Computed values

Q: What does RPBE give for diffusion of the interstitial B along the coincidence interface of NiAl(110) with O-terminated α-quartz SiO2(0001) (15:8 heterointerface supercell, azimuthal angle 30°, misfit strain of 2.9% and 0.8% accommodated in SiO2) (remark: the same calculation in r2SCAN missed its lab check; an idealized interface; some host atoms leave their sites in the lowest form)?
A: The E_seg relative to the same defect in bulk NiAl (negative = bound) is -3.19 eV.

Q: What does r2SCAN give for diffusion of the pair of substitutional Zn and a vacancy on Ni sites along the Σ5 (310)[001] symmetric tilt grain boundary in CsCl-type NiAl (remark: not checked against measurements)?
A: The E_seg relative to the same defect in bulk NiAl (negative = bound) is -1.13 eV.